Si–Ti pair (neutral atoms, isolated), lowest-energy state found, classical scattering from the repulsive branch, Si incident on Ti at rest, as a function of laboratory energy / scalar-relativistic r²SCAN (remark: not checked against measurements) / nuclear stopping cross section (at 159 eV): 233 eV Å² / nuclear stopping cross section (at 476 eV): 406 eV Å² / nuclear stopping cross section (at 1587 eV): 597 eV Å² / nuclear stopping cross section (at 4760 eV): 796 eV Å²
Cl–V pair (neutral atoms, isolated), lowest-energy state found, classical scattering from the repulsive branch, Cl incident on V at rest, as a function of laboratory energy / scalar-relativistic r²SCAN (remark: not checked against measurements) / nuclear stopping cross section (at 170 eV): 262 eV Å² / nuclear stopping cross section (at 509 eV): 466 eV Å² / nuclear stopping cross section (at 1696 eV): 754 eV Å² / nuclear stopping cross section (at 5088 eV): 1020 eV Å²
Br–Rb pair (neutral atoms, isolated), lowest-energy state found, classical scattering from the repulsive branch, Br incident on Rb at rest, as a function of laboratory energy / scalar-relativistic r²SCAN (remark: not checked against measurements) / nuclear stopping cross section (at 193 eV): 477 eV Å² / nuclear stopping cross section (at 580 eV): 842 eV Å² / nuclear stopping cross section (at 1935 eV): 1450 eV Å² / nuclear stopping cross section (at 5805 eV): 2280 eV Å²
As–Sn pair (neutral atoms, isolated), lowest-energy state found, classical scattering from the repulsive branch, As incident on Sn at rest, as a function of laboratory energy / scalar-relativistic r²SCAN (remark: not checked against measurements) / nuclear stopping cross section (at 163 eV): 359 eV Å² / nuclear stopping cross section (at 489 eV): 691 eV Å² / nuclear stopping cross section (at 1631 eV): 1300 eV Å² / nuclear stopping cross section (at 4893 eV): 2030 eV Å²
an isolated pair of neutral Si and Ar atoms, lowest electronic state found, classical scattering by the repulsive part of the potential, Si striking Ar at rest, by laboratory energy / scalar-relativistic r²SCAN (remark: not checked against measurements) / nuclear stopping cross section (at 170 eV): 277 eV Å² / nuclear stopping cross section (at 511 eV): 439 eV Å² / nuclear stopping cross section (at 1703 eV): 633 eV Å² / nuclear stopping cross section (at 5109 eV): 799 eV Å²
an isolated pair of neutral Cu and Ta atoms, lowest electronic state found, classical scattering by the repulsive part of the potential, Cu striking Ta at rest, by laboratory energy / scalar-relativistic r²SCAN (remark: not checked against measurements) / nuclear stopping cross section (at 135 eV): 214 eV Å² / nuclear stopping cross section (at 405 eV): 419 eV Å² / nuclear stopping cross section (at 1351 eV): 817 eV Å² / nuclear stopping cross section (at 4054 eV): 1380 eV Å²
an isolated pair of neutral He and Ni atoms, lowest electronic state found, classical scattering by the repulsive part of the potential, He striking Ni at rest, by laboratory energy / scalar-relativistic r²SCAN (remark: not checked against measurements) / nuclear stopping cross section (at 107 eV): 14.2 eV Å² / nuclear stopping cross section (at 320 eV): 20.9 eV Å² / nuclear stopping cross section (at 1068 eV): 28.3 eV Å² / nuclear stopping cross section (at 3205 eV): 30.3 eV Å²
an isolated pair of neutral Ti and Re atoms, lowest electronic state found, classical scattering by the repulsive part of the potential, Re striking Ti at rest, by laboratory energy / scalar-relativistic r²SCAN (remark: not checked against measurements) / nuclear stopping cross section (at 489 eV): 617 eV Å² / nuclear stopping cross section (at 1467 eV): 1230 eV Å² / nuclear stopping cross section (at 4890 eV): 2380 eV Å² / nuclear stopping cross section (at 14670 eV): 3840 eV Å²
Ne–As pair (neutral atoms, isolated), lowest-energy state found, classical scattering from the repulsive branch, As incident on Ne at rest, as a function of laboratory energy / scalar-relativistic r²SCAN (remark: not checked against measurements) / nuclear stopping cross section (at 471 eV): 431 eV Å² / nuclear stopping cross section (at 1414 eV): 781 eV Å² / nuclear stopping cross section (at 4713 eV): 1240 eV Å² / nuclear stopping cross section (at 14138 eV): 1690 eV Å²
Mg–Al pair (neutral atoms, isolated), lowest-energy state found, classical scattering from the repulsive branch, Mg incident on Al at rest, as a function of laboratory energy / scalar-relativistic r²SCAN (remark: not checked against measurements) / nuclear stopping cross section (at 190 eV): 232 eV Å² / nuclear stopping cross section (at 570 eV): 385 eV Å² / nuclear stopping cross section (at 1901 eV): 539 eV Å² / nuclear stopping cross section (at 5702 eV): 639 eV Å²
V–Cr pair (neutral atoms, isolated), lowest-energy state found, classical scattering from the repulsive branch, V incident on Cr at rest, as a function of laboratory energy / scalar-relativistic r²SCAN (remark: not checked against measurements) / nuclear stopping cross section (at 198 eV): 273 eV Å² / nuclear stopping cross section (at 594 eV): 522 eV Å² / nuclear stopping cross section (at 1980 eV): 974 eV Å² / nuclear stopping cross section (at 5939 eV): 1450 eV Å²
B–Hf pair (neutral atoms, isolated), lowest-energy state found, classical scattering from the repulsive branch, B incident on Hf at rest, as a function of laboratory energy / scalar-relativistic r²SCAN (remark: not checked against measurements) / nuclear stopping cross section (at 106 eV): 28.2 eV Å² / nuclear stopping cross section (at 318 eV): 49.7 eV Å² / nuclear stopping cross section (at 1061 eV): 79.6 eV Å² / nuclear stopping cross section (at 3182 eV): 109 eV Å²
Be–W pair (neutral atoms, isolated), lowest-energy state found, classical scattering from the repulsive branch, W incident on Be at rest, as a function of laboratory energy / scalar-relativistic r²SCAN (remark: not checked against measurements) / nuclear stopping cross section (at 2140 eV): 448 eV Å² / nuclear stopping cross section (at 6420 eV): 758 eV Å² / nuclear stopping cross section (at 21399 eV): 1180 eV Å² / nuclear stopping cross section (at 64197 eV): 1570 eV Å²
F–W pair (neutral atoms, isolated), lowest-energy state found, classical scattering from the repulsive branch, W incident on F at rest, as a function of laboratory energy / scalar-relativistic r²SCAN (remark: not checked against measurements) / nuclear stopping cross section (at 1068 eV): 527 eV Å² / nuclear stopping cross section (at 3203 eV): 987 eV Å² / nuclear stopping cross section (at 10677 eV): 1760 eV Å² / nuclear stopping cross section (at 32030 eV): 2610 eV Å²
an isolated pair of neutral Ti and Ge atoms, lowest electronic state found, classical scattering by the repulsive part of the potential, Ti striking Ge at rest, by laboratory energy / scalar-relativistic r²SCAN (remark: not checked against measurements) / nuclear stopping cross section (at 166 eV): 294 eV Å² / nuclear stopping cross section (at 498 eV): 530 eV Å² / nuclear stopping cross section (at 1659 eV): 885 eV Å² / nuclear stopping cross section (at 4977 eV): 1350 eV Å²
an isolated pair of neutral Ne and Cu atoms, lowest electronic state found, classical scattering by the repulsive part of the potential, Ne striking Cu at rest, by laboratory energy / scalar-relativistic r²SCAN (remark: not checked against measurements) / nuclear stopping cross section (at 132 eV): 124 eV Å² / nuclear stopping cross section (at 395 eV): 213 eV Å² / nuclear stopping cross section (at 1318 eV): 336 eV Å² / nuclear stopping cross section (at 3953 eV): 466 eV Å²
Cl–Ti pair (neutral atoms, isolated), lowest-energy state found, classical scattering from the repulsive branch, Ti incident on Cl at rest, as a function of laboratory energy / scalar-relativistic r²SCAN (remark: not checked against measurements) / nuclear stopping cross section (at 235 eV): 377 eV Å² / nuclear stopping cross section (at 705 eV): 665 eV Å² / nuclear stopping cross section (at 2350 eV): 1050 eV Å² / nuclear stopping cross section (at 7051 eV): 1400 eV Å²
K–Mn pair (neutral atoms, isolated), lowest-energy state found, classical scattering from the repulsive branch, K incident on Mn at rest, as a function of laboratory energy / scalar-relativistic r²SCAN (remark: not checked against measurements) / nuclear stopping cross section (at 171 eV): 264 eV Å² / nuclear stopping cross section (at 514 eV): 456 eV Å² / nuclear stopping cross section (at 1712 eV): 799 eV Å² / nuclear stopping cross section (at 5135 eV): 1130 eV Å²
Ar–Cr pair (neutral atoms, isolated), lowest-energy state found, classical scattering from the repulsive branch, Ar incident on Cr at rest, as a function of laboratory energy / scalar-relativistic r²SCAN (remark: not checked against measurements) / nuclear stopping cross section (at 177 eV): 287 eV Å² / nuclear stopping cross section (at 530 eV): 491 eV Å² / nuclear stopping cross section (at 1768 eV): 819 eV Å² / nuclear stopping cross section (at 5305 eV): 1140 eV Å²
Si–V pair (neutral atoms, isolated), lowest-energy state found, classical scattering from the repulsive branch, Si incident on V at rest, as a function of laboratory energy / scalar-relativistic r²SCAN (remark: not checked against measurements) / nuclear stopping cross section (at 155 eV): 219 eV Å² / nuclear stopping cross section (at 465 eV): 388 eV Å² / nuclear stopping cross section (at 1551 eV): 581 eV Å² / nuclear stopping cross section (at 4654 eV): 779 eV Å²
an isolated pair of neutral Y and W atoms, lowest electronic state found, classical scattering by the repulsive part of the potential, Y striking W at rest, by laboratory energy / scalar-relativistic r²SCAN (remark: not checked against measurements) / nuclear stopping cross section (at 148 eV): 319 eV Å² / nuclear stopping cross section (at 445 eV): 632 eV Å² / nuclear stopping cross section (at 1484 eV): 1220 eV Å² / nuclear stopping cross section (at 4451 eV): 2020 eV Å²
Na–Si pair (neutral atoms, isolated), lowest-energy state found, classical scattering from the repulsive branch, Si incident on Na at rest, as a function of laboratory energy / scalar-relativistic r²SCAN (remark: not checked against measurements) / nuclear stopping cross section (at 222 eV): 258 eV Å² / nuclear stopping cross section (at 666 eV): 439 eV Å² / nuclear stopping cross section (at 2222 eV): 616 eV Å² / nuclear stopping cross section (at 6665 eV): 732 eV Å²
an isolated pair of neutral O and Cd atoms, lowest electronic state found, classical scattering by the repulsive part of the potential, Cd striking O at rest, by laboratory energy / scalar-relativistic r²SCAN (remark: not checked against measurements) / nuclear stopping cross section (at 803 eV): 500 eV Å² / nuclear stopping cross section (at 2408 eV): 889 eV Å² / nuclear stopping cross section (at 8026 eV): 1500 eV Å² / nuclear stopping cross section (at 24079 eV): 2060 eV Å²
an isolated pair of neutral P and Ni atoms, lowest electronic state found, classical scattering by the repulsive part of the potential, Ni striking P at rest, by laboratory energy / scalar-relativistic r²SCAN (remark: not checked against measurements) / nuclear stopping cross section (at 289 eV): 368 eV Å² / nuclear stopping cross section (at 868 eV): 685 eV Å² / nuclear stopping cross section (at 2895 eV): 1170 eV Å² / nuclear stopping cross section (at 8685 eV): 1640 eV Å²
Ar–V pair (neutral atoms, isolated), lowest-energy state found, classical scattering from the repulsive branch, V incident on Ar at rest, as a function of laboratory energy / scalar-relativistic r²SCAN (remark: not checked against measurements) / nuclear stopping cross section (at 228 eV): 377 eV Å² / nuclear stopping cross section (at 683 eV): 646 eV Å² / nuclear stopping cross section (at 2275 eV): 1060 eV Å² / nuclear stopping cross section (at 6826 eV): 1440 eV Å²
an isolated pair of neutral Cl and Ru atoms, lowest electronic state found, classical scattering by the repulsive part of the potential, Cl striking Ru at rest, by laboratory energy / scalar-relativistic r²SCAN (remark: not checked against measurements) / nuclear stopping cross section (at 135 eV): 193 eV Å² / nuclear stopping cross section (at 405 eV): 367 eV Å² / nuclear stopping cross section (at 1351 eV): 643 eV Å² / nuclear stopping cross section (at 4052 eV): 937 eV Å²
Ar–K pair (neutral atoms, isolated), lowest-energy state found, classical scattering from the repulsive branch, K incident on Ar at rest, as a function of laboratory energy / scalar-relativistic r²SCAN (remark: not checked against measurements) / nuclear stopping cross section (at 198 eV): 375 eV Å² / nuclear stopping cross section (at 594 eV): 614 eV Å² / nuclear stopping cross section (at 1979 eV): 907 eV Å² / nuclear stopping cross section (at 5936 eV): 1170 eV Å²
Al–Xe pair (neutral atoms, isolated), lowest-energy state found, classical scattering from the repulsive branch, Al incident on Xe at rest, as a function of laboratory energy / scalar-relativistic r²SCAN (remark: not checked against measurements) / nuclear stopping cross section (at 121 eV): 153 eV Å² / nuclear stopping cross section (at 362 eV): 255 eV Å² / nuclear stopping cross section (at 1206 eV): 424 eV Å² / nuclear stopping cross section (at 3617 eV): 595 eV Å²
I–Lu pair (neutral atoms, isolated), lowest-energy state found, classical scattering from the repulsive branch, Lu incident on I at rest, as a function of laboratory energy / scalar-relativistic r²SCAN (remark: not checked against measurements) / nuclear stopping cross section (at 238 eV): 674 eV Å² / nuclear stopping cross section (at 714 eV): 1280 eV Å² / nuclear stopping cross section (at 2379 eV): 2390 eV Å² / nuclear stopping cross section (at 7136 eV): 4040 eV Å²
an isolated pair of neutral Ne and Ba atoms, lowest electronic state found, classical scattering by the repulsive part of the potential, Ba striking Ne at rest, by laboratory energy / scalar-relativistic r²SCAN (remark: not checked against measurements; the basis may hold a barely bound electron too tightly) / nuclear stopping cross section (at 23416 eV): 2610 eV Å²
an isolated pair of neutral K and Nb atoms, lowest electronic state found, classical scattering by the repulsive part of the potential, Nb striking K at rest, by laboratory energy / scalar-relativistic r²SCAN (remark: not checked against measurements) / nuclear stopping cross section (at 338 eV): 586 eV Å² / nuclear stopping cross section (at 1013 eV): 1050 eV Å² / nuclear stopping cross section (at 3376 eV): 1800 eV Å² / nuclear stopping cross section (at 10129 eV): 2590 eV Å²
C–Al pair (neutral atoms, isolated), lowest-energy state found, classical scattering from the repulsive branch, C incident on Al at rest, as a function of laboratory energy / scalar-relativistic r²SCAN (remark: not checked against measurements) / nuclear stopping cross section (at 145 eV): 108 eV Å² / nuclear stopping cross section (at 434 eV): 160 eV Å² / nuclear stopping cross section (at 1445 eV): 221 eV Å² / nuclear stopping cross section (at 4335 eV): 233 eV Å²